Computed values

formula & system & method & remark & intrinsic-atomic-orbital (IAO) charge of N (ground state) [e] \\
\hline
fully strained Al0.25Ga0.75N epilayer on GaN(0001) & N atom (bonded to 1 Al at 1.89 Å and 3 Ga at 1.95 to 1.96 Å; 3.2 Å from the defect's centre; 1.0 Å into the Al0.25Ga0.75N from the interface at the Ga face (0001) of GaN) at an N vacancy (charge 0; spin moment 1 μB; 1.6 Å into the GaN from the interface at the Ga face (0001) of GaN) in a stack & HSE06 & one small model of the interface; the alloy is an ordered stand-in & -0.90 \\
bilayer of a-HfO2 on top of a-InGaZn4O7 & added N atom (bonded to 2 O at 1.23 to 1.25 Å and 1 Zn at 2.21 Å; 0.9 Å into the amorphous InGaZn4O7 from the interface) at an O vacancy with added NH (charge +6; 1.6 Å into the amorphous InGaZn4O7 from the interface) in a stack & HSE06 & one small model of the interface; includes a wider rearrangement of the stack; an unsure alignment; atoms move off their sites; the passivant doesn't stay bonded at the defect & 0.28 \\
Si3N4/Si(001) & N atom (bonded to 3 Si at 1.74 to 1.80 Å; 3.4 Å from the defect's centre; 2.5 Å into the amorphous Si3N4 from the interface) at an N vacancy (charge -1; 3.2 Å into the amorphous Si3N4 from the interface) in a stack & HSE06 & one small model of the interface & -1.13 \\
Al2SiO5 on GaN(0001) & N atom (bonded to 1 Ge at 1.90 Å and 3 Ga at 1.98 to 2.00 Å; bonded to the added Ge; 1.5 Å into the GaN from the interface at the Ga face (0001) of GaN) at a Ga dangling bond (backed by three N) with Ge in place of the Ga (charge +1; spin moment 1 μB; 0.9 Å into the GaN from the interface at the Ga face (0001) of GaN) in a stack & HSE06 & one small model of the interface & -0.84 \\
Si3N4 on the polar faces of Al0.25Ga0.75N & N atom (bonded to 1 N at 1.53 Å and 2 Si at 1.81 to 1.86 Å; 0.0 Å from the defect's centre; 3.4 Å into the amorphous Si3N4 from the interface at the N face (000-1) of Al0.25Ga0.75N) at an N dangling bond (backed by two Si) (charge +1; 3.4 Å into the amorphous Si3N4 from the interface at the N face (000-1) of Al0.25Ga0.75N) in a stack & HSE06 & one small model of the interface; the defect has rebonded away from its first site & -0.70 \\
Si3N4/GaN (polar faces) & N atom (bonded to 3 Ga at 1.91 to 1.94 Å; 0.0 Å from the defect's centre; 1.0 Å into the GaN from the interface at the N face (000-1) of GaN) at an N dangling bond (backed by three Ga) (charge 0; spin moment 1 μB; 1.0 Å into the GaN from the interface at the N face (000-1) of GaN) in a stack & HSE06 & one small model of the interface & -0.59 \\
SiO2 over Si3N4 & N atom (bonded to 4 Si at 1.84 to 2.01 Å; 4.4 Å from the defect's centre; 5.3 Å into the amorphous Si3N4 from the other interface) at an N vacancy (charge +1; 6.2 Å into the amorphous Si3N4 from the interface) in a stack & HSE06 & one small model of the interface & -1.00 \\